Computed values

formula	system	functional	remark	thermodynamic charge transition level ε(+6/+4) above the valence-band maximum of bixbyite In2O3 [eV]
C on O's site near the interface of amorphous Al2O3 on bixbyite In2O3(001)	2.5 Å into the bixbyite In2O3 from interface 1	HISS	one site in one model; a metastable level in HSE06; the defect moves or rebonds away from this site; includes a wider rearrangement of the stack; an unsure charge correction; the same calculation in HSE06 missed its lab check	2.75